Calculated properties

compound	symmetry	system	method	remark	result
olivine-type Mg2GeSe4	-	F(Se), site 8d at 0.17 0.52 0.25	hybrid DFT (HSE06)	further charges may be stable	transition level above valence band (+1/-1) 1.40 eV; transition level below conduction band (+1/-1) 1.02 eV
α-aluminium oxide	No. 167	(C(Al) + N(O)) complex	PBE0	-	transition level above valence band (0/-2) 5.79 eV; transition level above valence band (-2/-3) 7.62 eV